Calculated properties

A surface Hf atom (bonded to 6 O, and to F of the adsorbate; 1.7 Å below the adsorbate-free surface's top heavy atom; Hf-O 2.12 to 2.26 Å, Hf-adsorbate F 1.97 Å; one of 2 alike) beside reacted NF3 (split into FN (on O) and 2 × F (on Hf)) on hydroxylated m-HfO2(-111) slab with 2.3 singly coordinated and 2.3 bridge-bonded OH groups per nm² of surface (surface concentration Γ = 0.76 nm⁻²) was studied in r2SCAN on r2SCAN+rVV10 geometries (remark: other products may be lower), where its net Bader charge of the hafnium atom in the ground state equals 2.70 e and its QTAIM charge of Hf in the presence of the core hole, including the hole's charge equals 2.86 e.